When a sheet of WVSe4 is calculated with PW91 (remark: doubtful), the D(E) averaged from about 0.4 eV below to about 0.4 eV above E<sub>F</sub> is 0.475 states/eV per atom and the spin polarization P close to the Fermi level is -16.02 %.
When neutral Zr<sub>Ti</sub> in HfZrTiN<sub>3</sub> in P3m1 (24-site supercell) is calculated with PBEsol, the D(E) averaged from about 0.4 eV below to about 0.4 eV above E<sub>F</sub> is 0.328 states/eV per atom.
When W<sub>Ti</sub> in ordered Hf<sub>0.5</sub>Ti<sub>0.5</sub>N in P4/mmm (1/8 substitution) is calculated with r²SCAN, the D(E) averaged from about 0.4 eV below to about 0.4 eV above E<sub>F</sub> is 0.401 states/eV per atom.
When Mn substituting for Ru (site 2 of 2) in OsRu3B8 in Amm2 (1 in 9) is calculated with LDA, the D(E) averaged from about 0.4 eV below to about 0.4 eV above E<sub>F</sub> is 0.225 states/eV per atom.